DFT results

DD-r²SCAN gives the H_{i}–Va_{O} center in m-hafnium dioxide (3-fold Hf-coordinated O site, mean distance 2.08 Å, total magnetic moment 1 μB for q = +2 and 0 μB for q = +1, metastable configuration for q = +1) (remark: one charge is never the lowest (negative U); the pair isn't bound at some charges; such values missed their lab check) an E(q = +2, R_eq of q = +1) − E(q = +2, R_eq of q = +2) of 1.10 eV, a S_HR in charge state +2, from the geometry of charge state +1 of 36, an effective vibrational energy ħΩ of the charge +2 state along the +2/+1 configuration coordinate of 25 meV, an E(q = +1, R_eq of q = +2) − E(q = +1, R_eq of q = +1) of 1.03 eV, a S_HR in charge state +1, from the geometry of charge state +2 of 34 and an effective vibrational energy ħΩ of the charge +1 state along the +2/+1 configuration coordinate of 24 meV.